At the PET-MAD-S 1.6 (machine-learned potential) level, InGaZnO4 (IGZO) [No. 160] (biaxial ε∥ = +2%, (0001) plane) shows a strain energy of 7.493 meV/atom and a ⟨σ∥⟩ (tension positive) of 4.991 GPa. According to PET-MAD-S 1.6 (machine-learned potential), BiCoTe [No. 10] (+1.2% uniaxial strain parallel to [100]) has a strain energy of 0.859 meV/atom and a longitudinal stress in uniaxial tension (+) or compression (−) of 1.022 GPa. According to PET-MAD-S 1.6 (machine-learned potential), Pt2Mo-type Ni2Mo [No. 71] (biaxial ε∥ = -1%, (001) plane) has a strain energy of 3.464 meV/atom and a ⟨σ∥⟩ (tension positive) of -4.583 GPa. According to PET-MAD-S 1.6 (machine-learned potential), Ta2O5 (tantalum pentoxide) [No. 65] (under biaxial strain of +2% in the (100) plane, other dimensions fixed) has a strain energy of 18.37 meV/atom and a ⟨σ∥⟩ (tension positive) of 10.20 GPa. According to DFT (PBEsol), WMoO6 [P4cc] (-1.5% biaxial strain in the (100) plane) has a strain energy of 3.310 meV/atom and a ⟨σ∥⟩ (tension positive) of -2.772 GPa. According to DFT-LDA, ordered InP0.75Sb0.25 [No. 38] (+2.4% strain along the [010] axis, no transverse cell relaxation) has a strain energy of 5.118 meV/atom and a longitudinal stress in uniaxial tension (+) or compression (−) of 2.483 GPa. At the GFN1-xTB (tight binding) level, Ga2In2N3As [No. 25] (biaxial ε∥ = +1%, (100) plane) shows a strain energy of 1.512 meV/atom and a ⟨σ∥⟩ (tension positive) of 1.428 GPa. According to DFT (PBEsol), AlGaNP [No. 156] (biaxial ε∥ = -1%, (10-10) plane) has a strain energy of 2.107 meV/atom and a ⟨σ∥⟩ (tension positive) of -1.985 GPa. At the GFN1-xTB (tight binding) level, ZrTi4N5 [R-3m] (+1.6% biaxial strain in the (0001) plane, other dimensions held) shows a strain energy of 9.086 meV/atom and a ⟨σ∥⟩ (tension positive) of 8.242 GPa. According to rev-vdW-DF2, Ge3Br2I4 [No. 164] (biaxial ε∥ = +2%, (0001) plane) has a strain energy of 3.592 meV/atom and a ⟨σ∥⟩ (tension positive) of 0.856 GPa. According to PET-MAD-S 1.6 (machine-learned potential), NbTa2Ti3C6 [No. 156] (biaxial ε∥ = +1.6%, (0001) plane) has a strain energy of 7.910 meV/atom and a ⟨σ∥⟩ (tension positive) of 7.363 GPa. At the DFT (PBE) level, Ca4PBiO [No. 107] (biaxial ε∥ = +0.5%, (100) plane) shows a strain energy of 0.392 meV/atom and a ⟨σ∥⟩ (tension positive) of 0.503 GPa. According to MACE-MPA-0 (machine-learned potential), Fe2InAgTe4 [No. 121] (biaxial ε∥ = +0.75%, (001) plane) has a strain energy of 0.475 meV/atom and a ⟨σ∥⟩ (tension positive) of 0.325 GPa. At the DFT (PBE) level, ferroelectric lithium tantalate [No. 161] (biaxial ε∥ = +2.4%, (0001) plane) shows a strain energy of 7.721 meV/atom and a ⟨σ∥⟩ (tension positive) of 4.874 GPa. According to PET-MAD-S 1.6 (machine-learned potential), BiTe (bismuth monotelluride) [No. 166] (biaxial ε∥ = +2.25%, (0001) plane) (remark: doubtful: it relaxed to a cell whose proportions differ from the given one's by over 8%) has a strain energy of 2.563 meV/atom and a ⟨σ∥⟩ (tension positive) of 0.460 GPa. According to SevenNet-l3i5 (machine-learned potential), ordered PbS0.8Se0.2 [No. 12] (biaxial ε∥ = -1.5%, (001) plane) has a strain energy of 3.474 meV/atom and a ⟨σ∥⟩ (tension positive) of -1.357 GPa. At the DFT (PBEsol) level, δ3-molybdenum mononitride (-4.5% uniaxial strain parallel to [0001]) shows a strain energy of 38.93 meV/atom and a longitudinal stress in uniaxial tension (+) or compression (−) of -26.62 GPa. According to rigid-ion Morse (force field), Zn2SnGeO6 [R3] (-1% biaxial strain in the (0001) plane) has a strain energy of 2.764 meV/atom and a ⟨σ∥⟩ (tension positive) of -4.289 GPa. According to Buckingham (force field), rutile (titanium dioxide) (under biaxial strain of +3% in the (001) plane, other dimensions fixed) has a strain energy of 28.36 meV/atom and a ⟨σ∥⟩ (tension positive) of 13.78 GPa. According to DFT (PBE), ordered Na0.5Li0.5Ta0.5Nb0.5O3 [No. 146] (under biaxial strain of +2% in the (10-10) plane, other dimensions fixed) has a strain energy of 6.073 meV/atom and a ⟨σ∥⟩ (tension positive) of 4.235 GPa. According to GFN1-xTB (tight binding), ordered AlP0.25As0.75 [No. 8] (biaxial ε∥ = -1.5%, (001) plane) has a strain energy of 3.402 meV/atom and a ⟨σ∥⟩ (tension positive) of -1.709 GPa. According to BLYP+D3, Ga4Sb3As [Cm] (-1% biaxial strain in the (001) plane) has a strain energy of 1.764 meV/atom and a ⟨σ∥⟩ (tension positive) of -0.975 GPa. At the PET-MAD-S 1.6 (machine-learned potential) level, MoTaHfC3 [No. 164] (-2.25% strain along the [11-20] axis, no transverse cell relaxation) shows a strain energy of 8.425 meV/atom and a longitudinal stress in uniaxial tension (+) or compression (−) of -10.94 GPa. At the DFT (PBE) level, ordered Cs0.75Rb0.25Cl [No. 65] (+2% uniaxial strain parallel to [010]) shows a strain energy of 0.937 meV/atom and a longitudinal stress in uniaxial tension (+) or compression (−) of 0.638 GPa. At the SevenNet-0 (machine-learned potential) level, ordered Zn0.5Hg0.5S [No. 115] (-0.75% uniaxial strain parallel to [100]) shows a strain energy of 0.226 meV/atom and a longitudinal stress in uniaxial tension (+) or compression (−) of -0.415 GPa. According to DFT (PBEsol), WRu3O8 [No. 148] (biaxial ε∥ = +2.4%, (0001) plane) (remark: doubtful) has a strain energy of 15.03 meV/atom. At the PBE+D3 level, ordered Sn0.5Si0.5O2 [No. 65] (+1.6% uniaxial strain parallel to [100]) shows a strain energy of 3.184 meV/atom and a longitudinal stress in uniaxial tension (+) or compression (−) of 5.989 GPa. According to rigid-ion Morse (force field), Ti3GeO8 [No. 156] (biaxial ε∥ = +1%, (11-20) plane) has a strain energy of 1.799 meV/atom and a ⟨σ∥⟩ (tension positive) of 1.287 GPa. According to PET-OMAD-S (machine-learned potential), GaInNSb [No. 26] (+2% strain along the [001] axis, no transverse cell relaxation) has a strain energy of 3.859 meV/atom and a longitudinal stress in uniaxial tension (+) or compression (−) of 2.908 GPa. According to DFT (PBEsol), ordered Ge0.5Si0.5O2 [No. 3] (-0.5% uniaxial strain parallel to [001]) has a strain energy of 0.029 meV/atom and a longitudinal stress in uniaxial tension (+) or compression (−) of -0.277 GPa. According to MACE-MPA-0+D3(BJ) (machine-learned potential), hexagonal GaInO3 [No. 194] (-1.5% uniaxial strain parallel to [0001]) has a strain energy of 1.560 meV/atom and a longitudinal stress in uniaxial tension (+) or compression (−) of -2.799 GPa. According to DFT (PBE), TaNb3Bi4 [Pmm2] (+1% uniaxial strain along [001]) has a strain energy of 0.508 meV/atom and a longitudinal stress in uniaxial tension (+) or compression (−) of 0.765 GPa.